Simulation summary

- Rh2CoAl, (11-20) film, about 8 Å thick, with Ga for the outermost Al: r²SCAN total magnetic moment per atom 0.60 μB per atom
- trigonal O6S2Sm6Te [P-31m]: GGA-PBEsol total magnetic moment per atom 2.00 μB per atom
- hexagonal Co3La2Ru (10-10) surface [P63/mmc], film 13.3 angstroms in thickness: GGA-PBEsol total magnetic moment per atom 0.20 μB per atom
- hexagonal InNi3 (0001) surface [P63/mmc], film 4.2 angstroms in thickness: optB88-vdW total magnetic moment per atom 0.30 μB per atom
- VSnO2 [R-3m], (11-20) surface, 9.1 Å film: GGA-PBEsol (remark: doubtful: the cells may be in different spin or electronic states, so their differences needn't come from the stated change) total magnetic moment per atom 0.23 μB per atom
- WTi2O6 [P-31m], (10-10) surface, 17.2 Å film: HSEsol total magnetic moment per atom 0.22 μB per atom
- cubic F6NaRh (0 0 1) surface [Fm-3m], film 4.2 angstroms in thickness: HSE total magnetic moment per atom 0.25 μB per atom
- cubic Au2MgMn (1 1 0) surface [Fm-3m], film 6.8 angstroms in thickness: GGA-PBEsol total magnetic moment per atom 1.04 μB per atom
- tetragonal N2TeU2 (1 0 1) surface [I4/mmm], film 11.0 angstroms in thickness: PBEsol+SOC total magnetic moment per atom 0.67 μB per atom
- orthorhombic Co3Cr2Ni3S8 [F222]: OFR2 total magnetic moment per atom 0.36 μB per atom
- orthorhombic CrHf2N3 [Immm]: r²SCAN total magnetic moment per atom 0.43 μB per atom
- tetragonal Al5Co4Mn (1 1 0) surface [P4/mmm], film 8.0 angstroms in thickness: r²SCAN total magnetic moment per atom 0.53 μB per atom
- hexagonal HfMn2 (10-10) surface [P63/mmc], film 8.4 angstroms in thickness: GGA-PBEsol (remark: doubtful) total magnetic moment per atom 0.44 μB per atom
- rhombohedral CeNaSe2 (11-20) surface [R-3m], film 12.7 angstroms in thickness: PBEsol+SOC (remark: doubtful: differences from other cells or methods may come from unequal k-meshes, smearings or other settings) total magnetic moment per atom 0.24 μB per atom
- rhombohedral Co4Ga3Zn (11-20) surface [R-3m], film 6.0 angstroms in thickness: GGA-PBEsol (remark: doubtful) total magnetic moment per atom 0.20 μB per atom
- orthorhombic CoK2Pd2S4 (1 1 0) surface [Fmmm], film 5.3 angstroms in thickness: HSE total magnetic moment per atom 0.33 μB per atom
- TbZn3 [Pnma], (001) surface, 4.9 Å film: EV93 total magnetic moment per atom 1.53 μB per atom
- cubic CrF6Na (0 0 1) surface [Fm-3m], film 8.1 angstroms in thickness: PBEsol+SOC total magnetic moment per atom 0.12 μB per atom
- trigonal O8Re2V [P-3m1]: rev-vdW-DF2 total magnetic moment per atom 0.19 μB per atom
- Ti3Ru [Fm-3m], (110) surface, 6.6 Å film: r²SCAN total magnetic moment per atom 0.73 μB per atom
- orthorhombic Co2FeNi2Ru3 [Fmm2]: r²SCAN total magnetic moment per atom 1.22 μB per atom
- tetragonal Ni2P2Tm [I4/mmm]: vdW-DF-cx+U+SOC total magnetic moment per atom 0.23 μB per atom
- tetragonal GdOs2Si2 (1 0 0) surface [I4/mmm], film 6.2 angstroms in thickness: GGA-PBEsol total magnetic moment per atom 1.42 μB per atom
- tetragonal CaFeSn3 (1 0 0) surface [I4mm], film 4.7 angstroms in thickness: r²SCAN total magnetic moment per atom 0.55 μB per atom